Simulation summary

At the RPBE on rescaled r2SCAN geometries level, cleavage through a sheet of S on Cu sites in the (100) plane of Cu (Fm-3m) (3.92 S per nm² or 1 per 4 primitive cells of the plane, neutral cell, cut between atomic planes 1.79 Å apart) (remark: the same calculation in r2SCAN missed its lab check) shows a change in relaxed work of separation per S atom (bulk-to-surface segregation energy, negative if embrittling) of -1.19 eV and a relative change in relaxed work of separation with respect to the pure crystal of -28.4 %.